Formula, Space group, Method, "Electrons per atom (filled shells, N 2p)", "Band centre from the valence band top (filled shells, N 2p) [eV]", "Electrons per atom (filled shells, H 1s)", "Band centre from the valence band top (filled shells, H 1s) [eV]"
C₅H₄CdN₂O₅, P2₁/c, r2SCAN+rVV10, 3.7, -5.15, 0.5, -7.47